DFT results

Crystal & Case & Functional & Remark & C–In stretching force constant for the 5th nearest In among the neighbors of C and of its initial site [eV/Å²] \\
\hline
bixbyite In2O3 & carbon substitutional on oxygen (C_O), q = +4, off-site relaxation to a geometry resembling C_i + neighboring vacancy & DFT-PBEsol & rough, as an atom is too loosely held to be harmonic & 0.2 \\